Simulation summary

formula; case; theory; remark; result
gaseous Mo(C4H6); name: (butadiene)molybdenum; ωB97M-V//ωB97X-D3(BJ); a ground state's spin is unsure; "Mo 4d character of the excess-electron orbital in the relaxed anion 48 %; Mo 5s character of the excess-electron orbital in the relaxed anion 20 %; C 2p character of the excess-electron orbital in the relaxed anion 18 %; fraction of the relaxed anion's excess-electron orbital outside the occupied free-atom shells 11 %; rms radius of the added electron's orbital at the anion equilibrium geometry 2.1 Å"
gaseous MoO2Cl(NEtMe); name: chloro(ethylmethylamido)dioxomolybdenum; ωB97M-V//ωB97X-D3(BJ); -; "Mo 4d character of the excess-electron orbital in the relaxed anion 63 %; O 2p character of the excess-electron orbital in the relaxed anion 18 %; Cl 3p character of the excess-electron orbital in the relaxed anion 8 %; fraction of the relaxed anion's excess-electron orbital outside the occupied free-atom shells 5 %; rms radius of the added electron's orbital at the anion equilibrium geometry 1.6 Å"
gaseous MoCl3Br; name: bromotrichloromolybdenum; ωB97M-V//ωB97X-D3(BJ); -; "Mo 4d character of the excess-electron orbital in the relaxed anion 64 %; Cl 3p character of the excess-electron orbital in the relaxed anion 19 %; Br 4p character of the excess-electron orbital in the relaxed anion 14 %; rms radius of the added electron's orbital at the anion equilibrium geometry 1.8 Å"
gaseous MoO2I; name: iododioxomolybdenum; ωB97M-V//ωB97X-D3(BJ); -; "Mo 4d character of the excess-electron orbital in the relaxed anion 62 %; O 2p character of the excess-electron orbital in the relaxed anion 20 %; I 5p character of the excess-electron orbital in the relaxed anion 12 %; fraction of the relaxed anion's excess-electron orbital outside the occupied free-atom shells 6 %; rms radius of the added electron's orbital at the anion equilibrium geometry 1.7 Å"
gaseous MoF3Cl3; name: trichlorotrifluoromolybdenum; ωB97M-V//ωB97X-D3(BJ); -; "Mo 4d character of the excess-electron orbital in the relaxed anion 58 %; Cl 3p character of the excess-electron orbital in the relaxed anion 30 %; F 2p character of the excess-electron orbital in the relaxed anion 8 %; fraction of the relaxed anion's excess-electron orbital outside the occupied free-atom shells 4 %; rms radius of the added electron's orbital at the anion equilibrium geometry 1.7 Å"
gaseous MoF4Cl; name: chlorotetrafluoromolybdenum; ωB97M-V//ωB97X-D3(BJ); -; "Mo 4d character of the excess-electron orbital in the relaxed anion 65 %; F 2p character of the excess-electron orbital in the relaxed anion 18 %; Cl 3p character of the excess-electron orbital in the relaxed anion 11 %; fraction of the relaxed anion's excess-electron orbital outside the occupied free-atom shells 6 %; rms radius of the added electron's orbital at the anion equilibrium geometry 1.4 Å"
gaseous MoCl(CO)3; name: tricarbonylchloromolybdenum; ωB97M-V//ωB97X-D3(BJ); -; "Mo 4d character of the excess-electron orbital in the relaxed anion 64 %; O 2p character of the excess-electron orbital in the relaxed anion 20 %; C 2p character of the excess-electron orbital in the relaxed anion 12 %; rms radius of the added electron's orbital at the anion equilibrium geometry 1.8 Å"
gaseous MoSCl4; name: tetrachlorosulfidomolybdenum; ωB97M-V//ωB97X-D3(BJ); -; "Mo 4d character of the excess-electron orbital in the relaxed anion 68 %; Cl 3p character of the excess-electron orbital in the relaxed anion 29 %; rms radius of the added electron's orbital at the anion equilibrium geometry 1.6 Å"
gaseous MoCpH(CO); name: carbonyl(cyclopentadienyl)hydridomolybdenum; ωB97M-V//ωB97X-D3(BJ); a ground state's spin is unsure; "Mo 4d character of the excess-electron orbital in the relaxed anion 66 %; C 2p character of the excess-electron orbital in the relaxed anion 17 %; O 2p character of the excess-electron orbital in the relaxed anion 13 %; rms radius of the added electron's orbital at the anion equilibrium geometry 1.7 Å"
gaseous MoO2I2; name: diiododioxomolybdenum; ωB97M-V//ωB97X-D3(BJ); -; "Mo 4d character of the excess-electron orbital in the relaxed anion 58 %; I 5p character of the excess-electron orbital in the relaxed anion 20 %; O 2p character of the excess-electron orbital in the relaxed anion 16 %; fraction of the relaxed anion's excess-electron orbital outside the occupied free-atom shells 5 %; rms radius of the added electron's orbital at the anion equilibrium geometry 1.9 Å"
gaseous MoCl5(SMe2); name: pentachloro(dimethyl sulfide)molybdenum; ωB97M-V//ωB97X-D3(BJ); -; "Mo 4d character of the excess-electron orbital in the relaxed anion 65 %; Cl 3p character of the excess-electron orbital in the relaxed anion 31 %; rms radius of the added electron's orbital at the anion equilibrium geometry 1.7 Å"
gaseous MoS2; name: molybdenum disulfide; ωB97M-V//ωB97X-D3(BJ); -; "Mo 4d character of the excess-electron orbital in the relaxed anion 37 %; Mo 5s character of the excess-electron orbital in the relaxed anion 32 %; S 3p character of the excess-electron orbital in the relaxed anion 25 %; fraction of the relaxed anion's excess-electron orbital outside the occupied free-atom shells 7 %; rms radius of the added electron's orbital at the anion equilibrium geometry 1.9 Å"
gaseous MoH6; name: molybdenum hexahydride; ωB97M-V//ωB97X-D3(BJ); -; "Mo 4d character of the excess-electron orbital in the relaxed anion 85 %; H 1s character of the excess-electron orbital in the relaxed anion 9 %; Mo 5s character of the excess-electron orbital in the relaxed anion 4 %; rms radius of the added electron's orbital at the anion equilibrium geometry 1.4 Å"
gaseous MoO(OMe)2; name: dimethoxooxomolybdenum; ωB97M-V//ωB97X-D3(BJ); -; "Mo 4d character of the excess-electron orbital in the relaxed anion 64 %; Mo 5s character of the excess-electron orbital in the relaxed anion 30 %; O 2p character of the excess-electron orbital in the relaxed anion 4 %; rms radius of the added electron's orbital at the anion equilibrium geometry 1.7 Å"
gaseous MoH2F; name: fluorodihydridomolybdenum; ωB97M-V//ωB97X-D3(BJ); -; "Mo 4d character of the excess-electron orbital in the relaxed anion 74 %; Mo 5s character of the excess-electron orbital in the relaxed anion 13 %; F 2p character of the excess-electron orbital in the relaxed anion 6 %; fraction of the relaxed anion's excess-electron orbital outside the occupied free-atom shells 4 %; rms radius of the added electron's orbital at the anion equilibrium geometry 1.5 Å"